Simulation summary

We ran PET-OMat-S (machine-learned potential) on HfO₆Pb₂Zr (P4mm, No. 99) ((100)-plane biaxial strain: +2%) and found that its volume is 15.1 Å³ per atom.

When Se₅TaV (Pm, No. 6) is calculated with PET-OMAD-S (machine-learned potential) (remark: doubtful: it relaxed to a cell whose proportions differ from the given one's by over 8%), the volume is 29.2 Å³ per atom.

We ran PBE on Heusler Co₂GaMn (under uniaxial strain of -0.75% in the [110] direction) and found that its volume is 11.6 Å³ per atom.

We ran optB88-vdW on CHfNZr (P3m1, No. 156) (under uniaxial strain of +2.4% in the [11̄00] direction) and found that its volume is 12.5 Å³ per atom.

When MgCdZnO3 (Imm2) (+1.5% uniaxial strain along [100]) is calculated with MACE-MPA-0 (machine-learned potential), the volume is 13.8 Å³ per atom.

We ran PET-MAD-S 1.6+D3(BJ) (machine-learned potential) on HfS₃Se₃Zr₂ (P3m1, No. 156) (under uniaxial strain of -4.5% in the [112̄0] direction) and found that its volume is 23.2 Å³ per atom.

We ran PBEsol on Ge₃O₈Ti (Immm, No. 71) and found that its volume is 9.7 Å³ per atom.

When Al₄GaInN₆ (Cm, No. 8) (under uniaxial strain of -2.25% in the [100] direction) is calculated with PET-MAD-S 1.6 (machine-learned potential), the volume is 11.3 Å³ per atom.